a single Y atom on free-standing 1H-MoS$_2$ monolayer with a double O_S substitution at one S column (at the saddle point for penetration through the sheet) was studied in r²SCAN+rVV10, where its shortest Y-S distance equals 2.91 Å and its deformation energy of the sheet equals 8.20 eV.